Cu2FeGeSe4(001) surface [I-42m]
functional: r2SCAN
surface energy: 0.38 J/m²

NaV2O4 [C2/c]
functional: r2SCAN+U, with HSE06's ε∞
highest zone-centre vibrational frequency including the LO shift: 692 cm-1
highest principal index of refraction: 3.89

magnesium cadmium zinc telluride Mg2CdZn2Te5 [C2], temperature: 300
functional: r2SCAN+rVV10
lattice thermal conductivity along the most conductive direction at 300 K (BTE, r2SCAN): 6.61 W/mK
isotope-pure κ_ph at T = 300 K, averaged over directions (BTE, r2SCAN): 6.48 W/mK
four-phonon scattering rate of heat-carrying phonons normalized to their total rate at 300 K (Boltzmann equation, r2SCAN functional): 17.3 %
phonon MFP at 50% of cumulative κ_L at 300 K from the Boltzmann transport equation with r2SCAN: 246.6 nm
r2SCAN phonon thermal conductivity in the a direction at 300 K from Boltzmann transport theory: 6.49 W/mK
κ_L along b at 300 K (r2SCAN, phonon BTE): 6.08 W/mK

Sc5O7 [C2/m], (20-3) surface
functional: PBEsol
work function φ: 3.44 eV

Zr5Ni4Al [P4/m], (111) surface, no spin
functional: r2SCAN
work function φ: 3.84 eV

L12 yttrium trialuminide [Pm-3m]
functional: G₀W₀@r2SCAN
G0W0 electron lifetime at 2 eV: 12.8 fs
G0W0 electron inelastic scattering length at 2 eV: 9.9 nm
G0W0 electron inelastic scattering length at 5 eV: 2.0 nm
quasihole lifetime at 2 eV from one-shot GW: 11.8 fs
inelastic scattering length of holes at 2 eV in the G0W0 approximation: 7.7 nm

praseodymium rhodium germanide PrRhGe3 [I4mm], (112) surface plane
functional: r2SCAN
surface energy: 1.03 J/m²

magnesium indium tin antimonide MgIn2SnSb4 [I-42m]
functional: r2SCAN, on the structure from HSEsol
ion-clamped dielectric constant from the r2SCAN meta-GGA: 12.85